Relaxed structures from a DFT study of Ge on Hf's site in HfSiO4 (I41/amd)

They can include metastable forms and reference structures, such as a clean host or a free molecule. Learned potentials proposed many of the starting structures, and made any amorphous part.

A periodic cell (GeHf29O120Si30, charge -1, net moment 1 μB), relaxed in HSE06:
180
Lattice="9.8718 3.2906 8.9562 3.2906 -9.8718 -8.9562 -3.2906 9.8718 -8.9562" pbc="T T T"
O 0 0.432 -16.703
Si 0 1.646 -15.632
O 1.214 -1.647 -15.252
O 1.213 1.644 -14.563
Hf 3.294 1.644 -14.176
O 3.291 -0.437 -13.763
O 0.003 3.725 -13.099
Si 3.289 -1.65 -12.687
Hf 0 1.645 -12.669
O 2.081 -4.955 -12.273
O 2.082 1.644 -12.261
O 4.504 1.636 -12.272
O 2.075 -1.642 -11.612
O 4.502 -1.643 -11.612
Si 3.289 -4.964 -11.184
Si 3.297 1.642 -11.191
Hf 0.01 4.94 -11.197
O -0.002 0.433 -10.775
O 6.585 0.431 -10.78
O 0.003 2.857 -10.775
O 6.581 2.851 -10.787
O 3.289 -6.124 -10.06
O 3.29 -3.715 -10.138
O 3.295 0.43 -10.115
O 3.297 2.855 -10.116
Hf 3.287 -1.653 -9.705
Si 0 1.645 -9.697
Si 6.584 1.645 -9.706
Hf 3.316 4.936 -9.708
Ge 3.29 -8.23 -9.466
O 1.204 -1.65 -9.292
O 5.37 -1.646 -9.289
O -1.204 4.94 -9.292
O 1.222 4.94 -9.293
O 5.384 4.937 -9.271
O 5.376 -4.924 -8.619
O 1.215 1.644 -8.626
O 5.37 1.648 -8.632
O 7.787 1.634 -8.619
O -1.202 8.214 -8.619
Hf 3.29 -4.948 -8.229
Si 6.582 -1.645 -8.212
Hf 3.294 1.644 -8.208
Si 0.01 4.94 -8.216
Si 6.609 4.937 -8.211
O 3.287 -2.861 -7.805
O 3.291 -0.439 -7.795
O 3.295 3.726 -7.796
O 3.292 6.15 -7.797
O 3.291 -7.013 -7.746
O 6.586 -2.856 -7.134
O 6.577 -0.434 -7.134
O 0.005 3.725 -7.146
O 6.601 3.728 -7.126
O 0.008 6.147 -7.135
O 6.602 6.148 -7.127
Hf 6.578 -4.938 -6.719
Si 3.291 -1.654 -6.722
Hf 0 1.645 -6.709
Hf 6.585 1.647 -6.719
Si 3.294 4.938 -6.72
Hf -0.003 8.224 -6.716
O 2.077 -4.934 -6.296
O 4.505 -4.934 -6.296
O 2.09 1.645 -6.307
O 4.508 1.646 -6.319
O 8.658 1.644 -6.297
O 2.079 8.228 -6.302
O 4.503 8.225 -6.302
O 2.08 -1.653 -5.644
O 4.505 -1.662 -5.648
O 8.658 -1.629 -5.648
O 2.083 4.938 -5.643
O 4.507 4.949 -5.647
O 8.659 4.936 -5.607
Si 3.292 -4.935 -5.224
Hf 6.581 -1.646 -5.226
Si 3.304 1.645 -5.23
Si 9.871 1.644 -5.224
Hf 0.001 4.92 -5.225
Hf 6.578 4.937 -5.22
Si 3.291 8.226 -5.225
O 6.592 -6.149 -4.805
O 6.592 -3.726 -4.809
O 0 0.435 -4.849
O 6.571 0.435 -4.809
O 0 2.856 -4.848
O 6.571 2.858 -4.805
O 0 7.01 -4.807
O 6.581 7.018 -4.807
O 9.826 -3.711 -4.173
O 3.337 0.42 -4.173
O 3.337 2.869 -4.173
O 3.291 -3.724 -4.145
O 9.872 0.433 -4.145
O 9.869 2.855 -4.143
O 3.288 7.015 -4.148
O 3.294 9.438 -4.148
Si 6.599 -4.936 -3.727
Hf 9.875 -1.653 -3.734
Hf 3.288 -1.638 -3.734
Si 0 1.645 -3.741
Si 6.564 1.645 -3.727
Hf 3.286 4.928 -3.733
Si 6.584 8.231 -3.731
O 5.371 -1.653 -3.32
O 1.21 -1.626 -3.316
O 7.792 -1.638 -3.32
O 1.208 4.917 -3.317
O 5.368 4.945 -3.316
O 7.79 4.937 -3.305
O 1.294 1.645 -2.812
O 5.378 -4.936 -2.658
O 7.784 1.645 -2.658
O 5.371 8.224 -2.656
O 7.797 8.223 -2.656
O 7.803 -4.936 -2.644
O 5.36 1.645 -2.644
Hf 9.933 -4.936 -2.247
Si 6.581 -1.645 -2.243
Hf 3.23 1.645 -2.247
Hf 9.863 1.641 -2.24
Si 6.575 4.939 -2.235
Hf 3.291 8.226 -2.241
O 3.293 -2.858 -1.824
O 9.869 -2.852 -1.83
O 3.294 -0.439 -1.83
O 9.87 -0.433 -1.824
O 3.29 3.73 -1.831
O 3.287 6.15 -1.824
O 6.584 -2.856 -1.164
O 6.579 -0.435 -1.164
O 6.575 3.727 -1.16
O 6.578 6.151 -1.159
O 6.583 10.298 -1.181
Hf 6.556 1.645 -0.752
Si 3.292 -1.644 -0.748
Si 9.871 -1.647 -0.748
Si 3.288 4.936 -0.75
Hf 6.585 8.234 -0.749
O 11.104 -4.937 -0.343
O 2.059 1.643 -0.343
O 4.488 1.644 -0.315
O 8.65 1.641 -0.337
O 4.503 8.227 -0.332
O 4.506 -1.641 0.329
O 8.657 -1.65 0.329
O 11.074 -1.633 0.338
O 4.502 4.932 0.324
O 8.657 4.937 0.33
Hf 6.581 -1.645 0.744
Si 3.263 1.643 0.745
Si 9.862 1.641 0.74
Hf 6.579 4.937 0.748
Hf 6.583 11.528 0.729
O 6.581 0.431 1.159
O 6.577 2.855 1.16
O 6.582 7.02 1.161
O 6.585 9.441 1.151
O 3.271 0.433 1.83
O 9.864 0.434 1.821
O 3.271 2.853 1.83
O 9.868 2.856 1.81
Hf 9.875 -1.643 2.24
Si 6.579 1.643 2.236
Si 6.582 8.235 2.234
O 5.364 4.935 2.637
O 7.782 4.936 2.649
O 5.365 1.632 3.309
O 7.79 1.643 3.314
O 7.793 8.233 3.312
Hf 9.871 1.661 3.731
Si 6.568 4.936 3.726
O 9.872 -0.429 4.15
O 6.535 3.712 4.784
Hf 6.586 1.653 5.223
O 8.664 1.665 5.64
O 8.579 4.935 6.145
Si 9.873 1.674 6.728
O 9.873 2.834 7.853
